Calculated properties

crystal & space group & method & result \\
\hline
AgRu₃ & P4/mmm, no. 123 & MACE-MPA-0 (machine-learned potential) & lowest optical phonon at the zone centre (negative if imaginary) 86.90 cm⁻¹ \\
Cu2InGaO4 & P-3m1 & PBEsol & lowest optical phonon at the zone centre (negative if imaginary) 39.72 cm⁻¹ \\
Pt2Bi3Sb & R-3 & PBEsol & lowest optical phonon at the zone centre (negative if imaginary) 43.09 cm⁻¹ \\
Sb₂Se₂SnTe₂ & R3m, no. 160 & PBE+D3(BJ) & lowest optical phonon at the zone centre (negative if imaginary) 36.59 cm⁻¹ \\
Fe₄Ni & I4/mmm, no. 139 & EAM (force field) & lowest optical phonon at the zone centre (negative if imaginary) 187.3 cm⁻¹ \\
NbS₄Sn & P2/m, no. 10 & PBE+D3(BJ) & lowest optical phonon at the zone centre (negative if imaginary) 11.99 cm⁻¹ \\
ClGa₂ITe₂ & P2/m, no. 10 & PET-MAD-S 1.6+D3(BJ) (machine-learned potential) & lowest optical phonon at the zone centre (negative if imaginary) 12.83 cm⁻¹ \\
CrSn₂ & P6₄22, no. 181 & SevenNet-0 (machine-learned potential) & lowest optical phonon at the zone centre (negative if imaginary) -55.34 cm⁻¹ \\
AlO₄ScZn & R3m, no. 160 & PBEsol & lowest optical phonon at the zone centre (negative if imaginary) 94.16 cm⁻¹; mean electronic relative permittivity 4.230 \\
As₂GaIn₂Sb & Cm, no. 8 & PET-OMat-S+D3(BJ) (machine-learned potential) & lowest optical phonon at the zone centre (negative if imaginary) 41.98 cm⁻¹ \\
IrPtGe2 & Pmn21 & MACE-MPA-0 (machine-learned potential) & lowest optical phonon at the zone centre (negative if imaginary) 53.88 cm⁻¹ \\
Cu₃InO₂ & R3̄m, no. 166 & MACE-MPA-0 (machine-learned potential) & lowest optical phonon at the zone centre (negative if imaginary) 37.50 cm⁻¹ \\